When Cr3AlZn2Se8 (R-3m) is calculated with r2SCAN, the m*_DOS (electrons) is 3.6 mₑ, the Nc at room temperature is 1.7e+20 per cm³, the ΔE to next CB (same spin) is 0.01 eV, the hole mass is 0.99 mₑ, the density of states effective mass of holes is 1.7 mₑ and the Nv at room temperature is 5.8e+19 per cm³.
When YZnSi (P63/mmc) is calculated with r2SCAN, the mean atomic volume is 19.5 Å3/atom.
When AlAuTa (P4/nmm) is calculated with r2SCAN, the DOS at EF with SOC is 0.43 per eV per atom.
When Ga2Pd4YCa (P-6m2) is calculated with r2SCAN, the worst-axis ρ0λ is 20.0 ×10⁻¹⁶ Ω m².
We ran r²SCAN+U on schafarzikite (FeSb2O4) and found that its AFM–PM transition temperature TN is 30 K, its mean-field transition temperature TMF is 55 K, its θCW is -70 K, its magnon band width is 7.0 meV, its spin-wave velocity vsw (maximum) is 3.1 km s⁻¹ and its slowest spin-wave velocity vsw is 2.4 km s⁻¹. As measured, it has a Néel temperature of 46 K.
When Y2CaTe4 (Cmcm) is calculated with r²SCAN+rVV10, the distance to the convex hull is 37 meV/atom, the atomisation energy per atom is 4.70 eV per atom, the mass per unit volume is 5.23 g/cm3 and the formation energy per atom including spin-orbit coupling is -1.708 eV per atom.
We ran r2SCAN on SnInPd2 (Pmmn) and found that its real permittivity ε′ at 633 nm is -9.0 and its imaginary part of the relative permittivity at 633 nm is 6.1.
When PtIr2Mg3La3 (P-62m) is calculated with r2SCAN, the mean Bader basin volume V_Bader of La is 22.6 Å³, the mean Bader basin volume V_Bader of Mg is 7.6 Å³, the mean Bader basin volume V_Bader of Ir is 35.5 Å³ and the mean Bader basin volume V_Bader of Pt is 42.9 Å³.
We ran r2SCAN on ZnAg2SiS4 (Pc) and found that its VB1–VB2 splitting is 0.19 eV.
When elpasolite YLiCs2Br6 is calculated with r²SCAN+rVV10, the VB1–VB2 splitting is 0.00 eV.
When ZrTi3Mo2 (P4/mmm) is calculated with r2SCAN, the mean atomic volume is 17.3 Å3/atom.
When Ag2PdIrF8 (P-1) is calculated with HSE06, the calculated smallest valence-to-conduction band separation at the same k-point is 1.73 eV.
When Au5As (P4/mmm) is calculated with r2SCAN, the L* (CIELAB colour) is 86, the CIELAB a* is 0.00, the CIE b* is 12 and the C* value in CIELAB color space is 12.
We ran r2SCAN on Ga6ZnRh5 (Immm) and found that its 4p-projected electron count per Ga site in the occupied bands is 2.1 and its DOS-weighted average of E − EF over occupied Ga 4p states is -4.75 eV.
When TcRhAcO6 (P312) is calculated with r2SCAN, the m*_DOS (electrons) is 3.6 mₑ, the Nc at room temperature is 1.7e+20 per cm³, the ΔE to next CB (same spin) is 0.00 eV, the hole mass is 8.1 mₑ, the density of states effective mass of holes is 11 mₑ and the Nv at room temperature is 9.4e+20 per cm³.
When Ir2BaSi2 (P21/c) is calculated with HSE06, the calculated bandgap energy is 0.00 eV.
When Mg4YBa3 (P4/mmm) is calculated with r2SCAN, the Mg–Mg nearest-neighbor distance is 3.29 Å, the Y–Mg nearest-neighbor distance is 3.36 Å and the Ba–Mg nearest-neighbor distance is 3.74 Å.
We ran r2SCAN on Ta3GeB2 (P63/mmc) and found that its mean atomic volume is 13.8 Å3/atom.
When InCu3Sr2Ge4 (P-4m2) is calculated with r2SCAN, the In quadrupolar coupling magnitude is 90.4 MHz and the highest-frequency In NQR line is 15.1 MHz.
We ran r²SCAN with spin–orbit coupling on AgY2F7 (R-3m) and found that its magnitude of the valence-band spin splitting is 0.00 meV, its valence-band linear Rashba/Dresselhaus spin-splitting coefficient is 0.00 eV Å, its CB spin splitting is 0.00 meV and its SOC-induced spin-splitting parameter α (conduction band) is 0.00 eV Å.
When 193Ir Mössbauer spectroscopy of Bi2IrSc6 (P-62m) is calculated with r2SCAN, the isomeric shift of iridium referred to Ir metal is 2.44 mm/s.
We ran r2SCAN on Ca3Pm2UN6 (C2/m) and found that its heat of formation is -1.56 eV per atom.
We ran r2SCAN on ZnPt3 (C2/m) and found that its worst-axis ρ0λ is 11.9 ×10⁻¹⁶ Ω m².
When In2CaBa2O6 (I4/mmm) is calculated with r²SCAN with spin–orbit coupling, the magnitude of the valence-band spin splitting is 0.00 meV, the valence-band linear Rashba/Dresselhaus spin-splitting coefficient is 0.00 eV Å, the CB spin splitting is 0.00 meV and the SOC-induced spin-splitting parameter α (conduction band) is 0.00 eV Å.